## pyrochlore NaO$_3$Sb
DFT (r2SCAN) results
conduction-band density-of-states effective mass: 0.31 mₑ
effective density of states in the conduction band at 300 K: 4.3e+18 cm⁻³
E$_{CB2}$ − E$_{CB1}$: 2.47 eV
hole effective mass m$_h$*: 3.8 mₑ
m$_{dh}$*: 14 mₑ
hole effective density of states (Nv) at 300 K: 1.3e+21 cm⁻³

## LiCdNp2O8 in C2/m
DFT (r2SCAN) results
nearest-neighbour Np–O distance: 1.87 angstrom
nearest-neighbour Li–O distance: 2.19 angstrom
nearest-neighbour Cd–O distance: 2.20 angstrom

## lanthanum thallium germanide (La$_2$TlGe$_2$) in P4/mbm, No. 127
DFT (r2SCAN) results
Tl 6p orbital occupancy per atom: 1.7
thallium 6p band centre (filled states only, Fermi level at zero): -2.13 eV
Ge 4s orbital occupancy per atom: 1.4
germanium 4s band centre (filled states only, Fermi level at zero): -8.10 eV
Ge 4p orbital occupancy per atom: 2.8
germanium 4p band centre (filled states only, Fermi level at zero): -2.10 eV

## calcium lanthanum gallium oxide (CaLaGaO$_4$) in Pnma, No. 62
r²SCAN with spin–orbit coupling results
spin-orbit-induced spin splitting in the valence band: 0.00 meV
valence-band spin-splitting coefficient α: 0.00 eV Å
spin-splitting energy ΔE (CB): 0.00 meV
conduction-band spin-splitting coefficient α: 0.00 eV Å

## lanthanum yttrium copper telluride (La$_2$YCuTe$_5$) in Cmc2$_1$, No. 36
r²SCAN+rVV10 results
single-crystal elastic constant C11: 107 GPa
single-crystal elastic constant C12: 35.1 GPa
single-crystal elastic constant C13: 42.6 GPa
single-crystal elastic constant C22: 83.3 GPa
single-crystal elastic constant C23: 35.6 GPa
single-crystal elastic constant C33: 84.3 GPa

## InGa$_2$ intermetallic in I4/mmm, No. 139
DFT (r2SCAN) results
atomic volume: 21 Å3/atom

## lanthanum iridium telluride (La$_4$IrTe$_3$) in P2/c, No. 13
r²SCAN+rVV10 results
La 5d orbital occupancy per atom: 2.1
lanthanum 5d band centre (filled states only, Fermi level at zero): -2.72 eV
La 4f orbital occupancy per atom: 0.2
lanthanum 4f band centre (filled states only, Fermi level at zero): -2.39 eV
Ir 5d orbital occupancy per atom: 7.9
iridium 5d band centre (filled states only, Fermi level at zero): -2.66 eV

## C$_{17}$H$_{14}$O$_2$ in Cc, No. 9
hybrid DFT (HSE06) results
computed energy band gap: 2.7 eV

## sodium bismuth tin sulfide (NaBiSn$_2$S$_4$) in Fmm2, No. 42
DFT (r2SCAN) results
average net Bader charge per Na atom: 0.87 e
average net Bader charge per Bi atom: 1.32 e
average net Bader charge per Sn atom: 1.05 e
average net Bader charge per S atom: -1.07 e

## NaY2OsO6 in P21/c
DFT (r2SCAN) results
modulus of the Os atomic spin moment with SO coupling: 1.33 μB

## Tb2Co2I in P63/mmc
DFT (r2SCAN) results
site-projected moment m(Tb), neglecting 4f moments: -0.08 μB
site-projected moment m(Co), neglecting 4f moments: 1.66 μB

## magnesium zinc sulfide (MgZn$_2$S$_3$) in Imm2, No. 44
DFT (r2SCAN) results
computed smallest direct gap: 3.10 eV

## FeRh$_2$Ir$_8$ intermetallic in C2/m, No. 12
DFT (r2SCAN) results
bulk modulus: 334 GPa

## cobalt nitride (Co$_2$N) in Pnnm, No. 58
DFT (r2SCAN) results
magnitude of C$_Q$(N): 0.297 MHz
highest NQR transition frequency for N: 0.250 MHz

## GeIrSiY$_2$ in C2/m, No. 12
DFT (r2SCAN) results
average Bader volume of Y: 16.0 Å3
average Bader volume of Ir: 24.8 Å3
average Bader volume of Ge: 27.5 Å3
average Bader volume of Si: 15.6 Å3

## calcium zinc phosphide (Ca$_3$ZnP) in Pnma, No. 62
hybrid DFT (HSE06) results
computed smallest direct gap: 0.25 eV

## zirconium palladium bismuth antimonide (Zr$_3$Pd$_4$Bi$_2$Sb$_2$) in I$\bar{4}$2m, No. 121
DFT (r2SCAN) results
single-crystal elastic constant C11: 150 GPa
single-crystal elastic constant C12: 83.9 GPa
single-crystal elastic constant C13: 83.2 GPa
single-crystal elastic constant C33: 151 GPa
single-crystal elastic constant C44: 47.0 GPa
single-crystal elastic constant C66: 52.9 GPa

## AsCdFMgO$_4$ in C2/c, No. 15
DFT (r2SCAN) results
Cd 4d orbital occupancy per atom: 10
band center ε_4d − E$_{VBM}$ of occupied Cd states: -5.98 eV
As 4s orbital occupancy per atom: 0.5
band center ε_4s − E$_{VBM}$ of occupied As states: -8.00 eV
As 4p orbital occupancy per atom: 1.2
band center ε_4p − E$_{VBM}$ of occupied As states: -4.17 eV

## calcium cobalt scandium oxide (Ca$_5$Co$_2$Sc$_2$O$_{12}$) in C2, No. 5
r²SCAN+U results
hole effective mass along b: 5.3 mₑ
valence-band hole effective mass at an angle of 6° to a: 6.4 mₑ
hole effective mass at 6° from the c* axis: 8.4 mₑ

## FHSe in P1, No. 1
r²SCAN+rVV10 results
average net Bader charge per H atom: 0.75 e
average net Bader charge per Se atom: 0.02 e
average net Bader charge per F atom: -0.77 e

## InGa intermetallic in P2$_1$/m, No. 11
DFT (r2SCAN) results
single-crystal elastic constant C46: 6.4 GPa

## 9R-BaMnO3 in R-3m
r²SCAN+U results
Ba 5p orbital occupancy per atom: 5.9
band center ε_5p − E$_{VBM}$ of occupied Ba states: -10.37 eV
Mn 3d orbital occupancy per atom: 4.8
band center ε_3d − E$_{VBM}$ of occupied Mn states: -3.67 eV
O 2p orbital occupancy per atom: 5.1
band center ε_2p − E$_{VBM}$ of occupied O states: -2.18 eV

## potassium lead zirconium sulfide (K$_2$PbZrS$_4$) in P2/m, No. 10
hybrid DFT (HSE06) results
computed energy band gap: 1.1 eV

## Br$_6$HMoTl in C2, No. 5
r²SCAN+U+rVV10 results
band center ε_1s − E$_{VBM}$ of occupied H states: -6.37 eV
Br 4p orbital occupancy per atom: 5.3
band center ε_4p − E$_{VBM}$ of occupied Br states: -2.46 eV

## calcium nickel titanium oxide (CaNiTi$_2$O$_6$) in C2/c, No. 15
r²SCAN+U results
conduction-band density-of-states effective mass: 13 mₑ
effective density of states in the conduction band at 300 K: 1.2e+21 cm⁻³
spacing of the two lowest conduction bands in the spin channel of the CBM: 0.00 eV
energy of the opposite-spin conduction band minimum above the CBM: 0.02 eV
hole effective mass m$_h$*: 3.7 mₑ
m$_{dh}$*: 4.2 mₑ

## UZrRh$_6$ intermetallic in P4/mmm, No. 123
DFT (r2SCAN) results
main component V$_{zz}$ of the EFG tensor at Zr: -0.21 ×10²¹ V/m²
zirconium electric field gradient (EFG) asymmetry parameter: 0.00
magnitude of C$_Q$(Zr): 0.887 MHz
highest NQR transition frequency for Zr: 0.266 MHz

## ZrW$_3$Fe$_8$ intermetallic in P3m1, No. 156
DFT (r2SCAN) results
site-resolved magnetic moment (Zr): -0.28 μB

## Tl3TiF6 in Immm
r²SCAN+U results
formation energy relative to the convex hull: 51 meV atom⁻¹
D$_{calc}$: 6.57 g/cm³
SOC-corrected formation energy: -2.571 eV atom⁻¹

## La2IrSn3 in Cm
DFT (r2SCAN) results
real part of the dielectric constant at a wavelength of 633 nm: 1.8
ε$_2$ at 633 nm: 21

## Ag$_4$Ge$_2$Si$_2$Y$_3$ in Immm, No. 71
DFT (r2SCAN) results
450 nm reflectance: 46 %
550 nm reflectance: 47 %
633 nm reflectance: 47 %
650 nm reflectance: 47 %

## double perovskite Ba$_2$O$_6$ScTa in Fm$\bar{3}$m, No. 225
DFT (r2SCAN) results
ratio of bulk to shear moduli (K/G): 1.58
longitudinal acoustic velocity: 6.51 km/s
transverse wave speed c$_T$: 3.81 km/s
average sound velocity: 4.22 km/s
Debye temperature: 522 K
minimal lattice thermal conductivity (k$_{min}$): 1.4 W/m·K

## ThMg3Rh4 in R-3m
DFT (r2SCAN) results
unscreened intraband plasma energy: 3.41 eV
minimum Drude plasma frequency over polarization directions: 2.37 eV
lowest plasmon energy: 14.56 eV
percentage of solar radiation absorbed by an opaque slab: 43 %
visible light transmittance of a 10 nm film: 18 %
spectral extent of optical hyperbolicity: 0.00 eV